Computed values

At the HSE level, MgPb3S4 (C2/m) (+2% biaxial strain in the (001) plane, other dimensions held) shows a calculated bandgap energy of 1.50 eV.
According to r²SCAN, SrTiO3 (Amm2, #38) (in the unit cell of BaTiO3) has a calculated bandgap energy of 2.58 eV. As measured, unstrained SrTiO3 (cubic perovskite) has a band gap of 3.25 eV (indirect).
At the HSE level, wurtzite CdS shows a calculated bandgap energy of 2.20 eV. In the lab, it shows a band gap of 2.41 eV.
At the HSE level, Al4GaN4As (I-4m2) (+1.5% uniaxial strain along [001]) shows a calculated bandgap energy of 0.00 eV.
According to vdW-DF-cx, ScNbMnFe (P-43m) has a calculated bandgap energy of 0.00 eV.
According to HSEsol, PtSbSe (P2_13, #198) has a calculated bandgap energy of 0.00 eV.
According to HSE, MgIn2HfO6 (R-3, #148) (-0.5% strain applied along the [1-100] axis) has a calculated bandgap energy of 4.26 eV.
At the SCC-DFTB+LJ (tight binding) level, n-butane (C4H10) ((001)-plane biaxial strain: -2.4%) shows a calculated bandgap energy of 13.03 eV.
At the r2SCAN+D3(BJ) level, C4H9NO2Te (P-1, #2) shows a calculated bandgap energy of 2.73 eV.
According to HSE, Sn4Pb2Se3Te3 (P2/m, #10) (at 2 GPa) has a calculated bandgap energy of 0.00 eV.
At the r2SCAN+rVV10 level, W4Cr9 (R-3m) (-2.4% biaxial strain in the (0001) plane) shows a calculated bandgap energy of 0.00 eV.
At the r²SCAN level, Ag2CdSTe (P3m1, #156) (remark: doubtful: so small a gap may close between the k-points) shows a calculated bandgap energy of 0.06 eV.